Simulation summary

We ran HSE06 on r²SCAN geometries on the SSSF (4,2) on (0001) in hexagonal SiC in P63mc, hexagonal (6H polytype, Zhdanov symbol read towards the Si-terminated face, out-of-plane strain of −3% (compressive), enthalpy at that constant stress, fault-fault separation of 44 Å) (remark: not checked against measurements) and found that its calculated E_g without the fault is 2.748 eV.